Simulation summary

At the PET-OMat-S (machine-learned potential) level, NiRuMo₂ in I4/mmm shows a volume per atom of 14 Å³/atom.
According to HSEsol, a 2D sheet of VHf₂S₄Se₂ in C2/m (2 layers) has a largest local magnetic moment (spin contribution) of 1.132 μB.
At the DFT (LDA) level, Ba2NiSbO6 in Fm-3m shows a mean density of states in a window of roughly ±0.4 eV centred on E_F of 0.455 states/eV per atom.
At the DFT-HSE06 level, BaSrNiO4 in Cmcm shows a net magnetic moment μ of 0.0 μB/atom.
According to DFT-PBEsol, Cd at the Pd position (next to 7 Au, 3 Cu and 2 Pd) in CuAu₂Pd₂ in C2/m (12.5% Cd) (remark: doubtful: the average over energy may be far from the value at the Fermi level itself, and can even change the other way) has a mean density of states in a window of roughly ±0.4 eV centred on E_F of 0.439 states/eV per atom.
According to mBJ, TiAg₂MgS₄ in I4̄ (remark: doubtful) has an average electron effective mass of 1.47 m0.
According to DFT (LDA), a 2D sheet of 2H-MoSSe (4 layers) has a cleaving energy of 0.4 J m-2.
According to DFT-PBEsol, BaSr2Zn4 in Immm has a formation enthalpy of -0.2 eV atom⁻¹.
At the r2SCAN+D3(BJ) level, VSCl in C2/m shows a mean density of states in a window of roughly ±0.2 eV centred on E_F of 0.536 states/eV per atom.
According to DFT-PBEsol, the (110) surface of Cu2GeSe3 in Cmc21 (11.7 Å film) has a surface formation energy of 0.3 J m-2.
According to DFT-r2SCAN, Pb at the Sn position in SnTi₂N in P6₃/mmc (1 in 8) has a mean density of states in a window of roughly ±0.4 eV centred on E_F of 0.623 states/eV per atom.
At the DFT-HSE06 level, ordered Sn₀.₇₅Si₀.₂₅O₂ in P4̄m2 shows a volume per atom of 25 Å³/atom.